First-principles data

According to revPBE, Ga substituting for Zn in ZnSiAs2 (R3m) (1 in 7) (remark: doubtful: it includes the strain energy of another functional's geometry) has a substitution energy of -0.24 eV.
According to r²SCAN, a Cu-on-Ca substitution (Cu_Ca) (site 1 of 3) in CaZnO2 (No. 156) (1 in 12) has a substitution energy of 5.26 eV.
According to r²SCAN, an O-on-N substitution (O_N) in hexagonal antiperovskite NaBa3N (1 in 6) has a substitution energy of -3.39 eV.
According to PET-OMat-S (machine-learned potential), Al substituting for Mg in SrMg2Sb2 (P-3m1) (1 in 12) has a substitution energy of 1.14 eV.
At the PBE level, a Sb-on-Pb substitution (Sb_Pb) in Li6PtPb2 (No. 189) (1 in 6) (remark: doubtful: it includes the strain energy of another functional's geometry) shows a substitution energy of -0.83 eV.
At the PBE level, an O-on-N substitution (O_N) (next to 6 Ta) in TaWN2 (No. 25) (1 in 12) shows a substitution energy of -0.04 eV.
According to PBE, a W-on-Zr substitution (W_Zr) in ZrTaB4 (No. 191) (1 in 4) (remark: doubtful: it includes the strain energy of another functional's geometry) has a substitution energy of 2.95 eV.
According to rev-vdW-DF2, Fe substituting for Nb in NbSnS4 (P3m1) (1 in 4) (remark: doubtful) has a substitution energy of 2.15 eV.
At the PBE level, Ni substituting for Cu in Au2Cu (P-3m1) (1 in 9) shows a substitution energy of 0.35 eV.
According to PBE, an As-on-Te substitution (As_Te) (site 1 of 4) in Sb4SeSTe4 (No. 1) (1 in 12) has a substitution energy of 0.63 eV.
According to PBEsol, a Hf-on-Zr substitution (Hf_Zr) in ZrSiS (No. 129) (under -2.4% of biaxial strain in the (001) plane, 1 in 8) has a substitution energy of 0.20 eV.
According to PET-MAD-S 1.6 (machine-learned potential), a Sn-on-Al substitution (Sn_Al) (next to 4 N) in Ga4Al2N5P (No. 156) (1 in 8) has a substitution energy of 3.77 eV.